a-Al2O3 (7.2 OH/nm²), reaction O-[C4H12NSi]* + Mo(NtBu)2(NMe2)2 → O-Mo(NtBu)2(NMe2)* + [C4H12NSi]NMe2 (Mo(NtBu)2(NMe2)2 = bis(tert-butylimido)bis(dimethylamido)molybdenum) at a full inhibitor layer of bis(dimethylamino)dimethylsilane (bound by SiMe2(NMe2)2 + H* → SiC4H12N* + C2H7N; 1.8 per nm²), less one molecule per cell,, A = 1.11 nm² per cell by ωB97M-V//r2SCAN+rVV10 (remark: not checked against measurements; one patch of a glass that a learned potential made; other bonds change too; the slab has a lower form) => reaction energy with the products still adsorbed, referenced to the separated reactants -0.20 eV, reaction energy to the fully separated products, referenced to the separated reactants 0.21 eV
methyl-terminated amorphous SiO2 with residual OH (2.8 Si-CH3 and 1.4 OH per nm²), a model of SiOCH, reaction O-H* + hexyne → O-(hexyne·H)* (hexyne = 3-hexyne), A = 1.45 nm² per cell by HSE06-D3(BJ)//r2SCAN+rVV10 (remark: not checked against measurements; one patch of a glass that a learned potential made; the slab may have a lower form) => reaction energy with the products still adsorbed, referenced to the separated reactants -1.73 eV
(2×2)-O/Ru(0001) with 1/4 ML of O at hcp sites, reaction MoF6 → MoF5* + F*, A = 1.01 nm² per cell by optB88-vdW//r2SCAN+rVV10 (remark: not checked against measurements; a structure isn't fully relaxed) => annealed-surface reaction energy, separated reactants to adsorbed products -1.64 eV
reaction Ir(EtCp)(cod)* → Ir(EtCp)* + cod* on Ir(111), cod: 1,5-cyclooctadiene by rev-vdW-DF2 (remark: this method puts whole depositions too far uphill) => reaction energy at infinite separation of the adsorbed species -2.14 eV